Computed values

tetragonal Sr₅Pt₂Sn (space group I4/mcm) was studied in r²SCAN, where its Vzz(Pt) equals -18.5 ×10²¹ V/m² and its platinum electric field gradient (EFG) asymmetry parameter equals 0.00.
orthorhombic NiAlS₂ (space group I2₁2₁2₁) was studied in r²SCAN, where its one-dimensional rms displacement of Ni atoms at 298 K equals 0.110 Å, its one-dimensional rms displacement of Al atoms at 298 K equals 0.092 Å and its one-dimensional rms displacement of S atoms at 298 K equals 0.090 Å.
hexagonal MgMn₃Ru₃P₄ (space group P6̄m2) was studied in r2SCAN + SOC, where its Mn orbital moment for magnetization along the c axis equals 0.023 Bohr magnetons and its m_orb(Mn) for M ∥ a equals 0.015 Bohr magnetons.
Within r2SCAN with HSE06 band edges, F on O's site in Ca2HfZrO6 (space group P21/c) (site 4e at 0.35 0.04 0.25, in the growth that favours it most) (remark: further charges may be stable) is found to have a defect formation energy E^f for a mid-gap Fermi level of -0.90 eV.
tetragonal V₄MoSb₄ (space group I4/m) was studied in r2SCAN + SOC, where its Mo orbital moment for magnetization along the c axis equals -0.001 Bohr magnetons and its m_orb(Mo) for M ∥ a equals -0.008 Bohr magnetons.
Within r²SCAN, the 197Au Mössbauer spectrum of tetragonal TaRu₂Au (space group P4/mmm) is found to have an electric quadrupole splitting at the gold nucleus of -0.06 mm/s, a Vzz(Au) of -0.58 ×10²¹ V/m² and a gold electric field gradient (EFG) asymmetry parameter of 0.00.
monoclinic ScAl₃N₄(010) [wurtzite (11-20)] deposited on cubic Si(111) was studied in r2SCAN+rVV10, where its work of separation per unit area equals 1.91 J m⁻² and its interface dipole (ID) equals -1.70 eV.
IrPt2Cu (space group R-3m) was studied in r²SCAN, where its Vzz(Ir) equals 4.99 ×10²¹ V/m², its iridium electric field gradient (EFG) asymmetry parameter equals 0.00, its magnitude of e²qQ/h at the Ir site equals 98.4 MHz, its maximum iridium nuclear quadrupole resonance (NQR) frequency equals 49.2 MHz, its Vzz(Pt) equals -3.28 ×10²¹ V/m² and its platinum electric field gradient (EFG) asymmetry parameter equals 0.00.
orthorhombic MnCr₂TeO₈ (space group Cmmm) was studied in r2SCAN + SOC, where its magnetic anisotropy constant K equals 0.22 MJ/m³ and its E_MCA equals 0.056 meV per magnetic atom.
Within r2SCAN+rVV10, NaHgAuSe2 (space group Pccm) is found to have a Vzz(Hg) of -11.5 ×10²¹ V/m² and a mercury electric field gradient (EFG) asymmetry parameter of 0.22.
monoclinic Ti₂Pd₆Au (space group C2/m) was studied in r²SCAN, where its Vzz(Au) equals -22.2 ×10²¹ V/m² and its gold electric field gradient (EFG) asymmetry parameter equals 0.32.
Within r²SCAN, tetragonal Sc₂CoPt (space group P4/mmm) is found to have a Vzz(Pt) of -14.6 ×10²¹ V/m² and a platinum electric field gradient (EFG) asymmetry parameter of 0.00.